Calculated properties

KCu3Au2 (P6/mmm); r²SCAN, from the optical spectrum; plasma energy of the free electrons: 5.06 eV
orthorhombic NaC6 (Pmmm, orthorhombic), spin-orbit: if heavy; linear response in r²SCAN; electron-phonon coupling λ: 1.00
KNaGa2BiSb7 (Pmn21), (011) surface; r²SCAN+rVV10 (remark: may be polar); surface energy: 0.57 J/m²
chalcopyrite ZnSiSb2; r²SCAN; electronic permittivity by r2SCAN: 14.19
orthorhombic AgSi2As3 (Cmc21, orthorhombic); HSEsol; static dielectric constant: 13.7
LaWN3 (R3c); r²SCANh; formation energy: -1.21 eV per atom
orthorhombic ZrNb2Ge6 (C222, orthorhombic); r²SCAN; bulk modulus: 143 GPa
Cu3Au3Ta2Te8 (R3m), temperature: 600, bands: hse06, doping: 19; r²SCAN's bands fitted to HSE06's (with spin-orbit coupling); band gap of the bands used, in HSE06 with spin-orbit coupling, negative for an overlap: 1.61 eV
tetragonal Ba2HfS4 (I4/mmm, tetragonal); r²SCAN+rVV10; density: 5.06 g/cm³; energy above competing phases: 1 meV/atom; cohesive energy: 5.61 eV/atom
Ba4Y3AgAl4O15 (Cmc21); r²SCAN; volume: 13.9 Å³ per atom
RbMg3AuTe4 (R-3m); HSEsol (remark: without LO-TO splitting); highest zone-center phonon: 286 cm⁻¹
MgAs2Te2Se2 (R-3m), temperature: 300, bands: hse06, carriers: electrons, doping: 19; r²SCAN's bands fitted to HSE06's (with spin-orbit coupling); band gap of the bands used, in HSE06 with spin-orbit coupling: 1.00 eV
hexagonal Be5CN2 (P63mc, hexagonal); HSE; volume: 6.8 Å³ per atom
monoclinic LiNi4O5 (C2/m, monoclinic); r²SCAN+U; largest atomic moment: 1.62 μB; magnetisation: 0.00 T; size of the spin polarisation at Fermi level: 0.00 %; lead of parallel spins over the best other order: -13 meV per magnetic atom
cubic TaCu3Po4 (P-43m, cubic), temperature: 300; r²SCAN; lattice thermal conductivity along c at 300 K by the Boltzmann equation in r2SCAN: 3.07 W/(m K)
Li5GaN4 (I-4m2); r²SCAN; density: 2.76 g/cm³; energy above competing phases: 85 meV/atom; cohesive energy: 3.46 eV/atom
orthorhombic SrSnSeS2 (Pnma, orthorhombic), carriers: electrons, per-atom: 0.1; r²SCAN; superconducting temperature with 0.1 electrons per atom in r2SCAN: 10.6 K; superconducting temperature by anisotropic theory with 0.1 electrons per atom in r2SCAN: 11.3 K; electron-phonon coupling λ with 0.1 electrons per atom in r2SCAN: 0.94; logarithmic mean energy of the phonons that couple with 0.1 electrons per atom in r2SCAN: 14.5 meV
Be2Al2O5 (Cm), temperature: 300; Boltzmann equation in r²SCAN; mean lattice thermal conductivity in r2SCAN at 300 K: 30.1 W/(m K); lattice thermal conductivity in its worst direction at 300 K by the Boltzmann equation in r2SCAN: 15.60 W/(m K); ratio of the best direction's lattice thermal conductivity to the worst's at 300 K by the Boltzmann equation in r2SCAN: 2.67; mean width of the phonons, as a share of their frequency, at 300 K by the Boltzmann equation in r2SCAN: 1.00 %; share of the lattice thermal conductivity that is tunnelling between modes at 300 K by the Boltzmann equation in r2SCAN: 1.00 %
orthorhombic MoTc4Si3(100) (Cmcm, orthorhombic); r²SCAN; work function: 4.86 eV
trigonal Ta2MoCN2 (P3m1, trigonal); r²SCAN; density: 12.91 g/cm³; energy above competing phases: 68 meV/atom; cohesive energy: 7.35 eV/atom; states at Fermi level: 0.12 per eV per atom
triclinic Bi5Sb3C6H12Te10Cl4 (P1, triclinic); HSE06 with spin-orbit coupling; band gap with spin-orbit coupling in HSE06: 0.24 eV; spin splitting at the valence edge in HSE06: 110 meV; linear coefficient of the valence edge's spin splitting in HSE06: 1.79 eV Å; share of Rashba's pattern in the valence edge's spins in HSE06: 99 %; share of the valence edge's spins on one axis in HSE06: 57 %; overall share of the valence edge's spins on one axis in HSE06: 55 %
monoclinic gold monosulfide (P21/c, monoclinic); r²SCAN+rVV10; bulk modulus: 39 GPa
orthorhombic SnGeTe2 (Pmc21, orthorhombic); HSE06 with spin-orbit coupling; computed band gap: 0.42 eV
cubic LiAl5S8 (P4332, cubic); r²SCAN; volume: 17.9 Å³ per atom